DFT results

At the r2SCAN+D3(BJ) level, a Se substitutional on Br (SeBr) (next to 2 Lu) in a sheet of LuScS₂Br₂ (1-in-12 replacement) (remark: doubtful: it includes the strain energy of another functional's geometry) shows a substitution energy of 2.66 eV.
At the MACE-MPA-0 (machine-learned potential) level, the (010) surface of Ti5TaCo6 (Cmmm) (18.8 Å film) shows a surface energy per unit area of 1.84 J/m2.
According to vdW-DF2, a neutral Ba vacancy (VBa) (14-fold site) in hexagonal Ba₅Sb₃ (P6₃/mcm) (in the antimony-rich limit, using a cell of 32 atoms) (remark: doubtful: it includes the strain energy of another functional's geometry) has a formation energy E_f of -1.09 eV.
At the DFT-r2SCAN level, rhombohedral Mn₃Cr₅Fe₃Si₅ (R3m) (remark: doubtful) shows a total magnetic moment per atom of 0.06 Bohr magnetons per atom.